| compound | space group | functional | result |
|---|---|---|---|
| Ag₃YLa₂ | P4/mmm | r2SCAN | interband ε2 (3 eV) 7.2; interband ε2 (5 eV) 5.5 |
| Mg₃Rb₂Cl₈ | C2/m | r²SCAN+rVV10 | energy of formation -2.25 eV/atom |
| C₃H₉F₆N₃O₂V₂ | P222₁ | r²SCAN+U+rVV10 shifted to the HSE06 gap | refractive index at 589 nm (along a) 1.52; refractive index at 589 nm (along b) 1.61; refractive index at 589 nm (along c) 1.72 |
| Ba6RhPtAg2 | P21/c | r2SCAN | states at Fermi level with spin-orbit coupling 0.71 per eV per atom |
| Zr2VNi9 | P4/mmm | r2SCAN | unscreened plasma energy of free electrons 2.31 eV; least unscreened plasma energy over polarisations 1.84 eV; lowest plasmon 15.15 eV; sunlight absorbed by an opaque piece 38 %; daylight through a 10 nm film 10 %; width of hyperbolic range 0.00 eV |
| ZnAuSr | C2/m | r2SCAN | reflectance (450 nm) 63 %; reflectance (550 nm) 58 %; reflectance (633 nm) 54 %; reflectance (650 nm) 54 % |
| Pt₄Fe | C2 | r2SCAN | resistivity times mean free path along worst axis 16.9 ×10⁻¹⁶ Ω m²; spin polarisation of current 54 % |
| C₆H₈N₂S₄ | P2₁/c | r²SCAN+rVV10 | electron density of states mass 1.8 m_e; effective density of conduction states at 300 K 6e+19 per cm³; distance to the next conduction band 0.11 eV; hole mass 4.4 m_e; hole density of states mass 9.2 m_e; effective density of valence states at 300 K 7e+20 per cm³ |
| InScZnF₆ | P312 | r²SCAN shifted to the HSE06 gap | refractive index at 589 nm (across c) 1.64; refractive index at 589 nm (along c) 1.63 |
| C11H7N5 | Cc | r²SCAN+rVV10 | electron mass (at 5° from the normal to the bc plane) 4.7 m_e; electron mass (at 5° from c) 11 m_e; electron mass (along b) 19 m_e |
| Ni₅Sr₆O₁₅ | R32 | r²SCAN+U | hole mass (in the ab plane) 48 m_e; hole mass (along c) 10 m_e |
| PtSr₆Ba₈ | R3̄ | r2SCAN | states at Fermi level with spin-orbit coupling 0.85 per eV per atom |
| CoLaCa₂Sr | P4/mmm | r2SCAN | magnetisation 0.039 T; spin polarisation at Fermi level -10 % |
| InMg₂BaGe | I4mm | r2SCAN | absorption of a small sphere in water (400 to 700 nm) 17 μm²/μm³; absorption of a small sphere in water (700 to 1350 nm) 6.1 μm²/μm³ |
| C20H20S2 | P-1 | r²SCAN+rVV10 | energy above hull 103 meV/atom; cohesive energy 4.98 eV/atom; density 1.37 g/cm³ |
| AlAgSi₃O₈ | P1̄ | r2SCAN | r2SCAN gap without the coupling 3.47 eV |
| V₂Cr₂GaS₈ | Imm2 | r2SCAN | log moment slope with log volume 0.31; hydrostatic bulk modulus 72.1 GPa |
| AlMnCrV | F4̄3m | r2SCAN | wavelength (dip in reflectance) 580 nm; reflectance (dip in reflectance) 46 % |
| PdMn₂N | R3̄m | r2SCAN | electrons per atom (filled shells, Mn 3d) 5.4; band centre from the Fermi level (filled shells, Mn 3d) -3.22 eV; electrons per atom (filled shells, Pd 4d) 9.4; band centre from the Fermi level (filled shells, Pd 4d) -2.94 eV; electrons per atom (filled shells, N 2p) 4.4; band centre from the Fermi level (filled shells, N 2p) -5.16 eV |
| Ca3Y | R-3m | r2SCAN | mean Bader charge (Ca) 0.47 e; mean Bader charge (Y) -1.28 e |
| In₄PtIrSc₂ | Amm2 | r2SCAN | states at the Fermi level per eV per atom of its element (Sc 3d) 0.71; states at the Fermi level per eV per atom of its element (Ir 5d) 0.27; states at the Fermi level per eV per atom of its element (Pt 5d) 0.13; states at the Fermi level per eV per atom of its element (In 5s) 0.036; states at the Fermi level per eV per atom of its element (In 5p) 0.29 |
| Cs3Na2SnP3 | Cmce | r²SCAN+rVV10 | elastic constant (C11) 49.1 GPa; elastic constant (C12) 6.7 GPa; elastic constant (C13) 15.0 GPa; elastic constant (C22) 47.2 GPa; elastic constant (C23) 15.5 GPa; elastic constant (C33) 36.9 GPa |
| VFeO₄ | Imma | r²SCAN+U | distance to the next valence band of its spin 0.27 eV |
| BiLiS₂ | R3̄m | r²SCAN + spin-orbit coupling | valence spin splitting 0.00 meV; valence spin splitting coefficient α 0.00 eV Å; conduction spin splitting 0.00 meV; conduction spin splitting coefficient α 0.00 eV Å |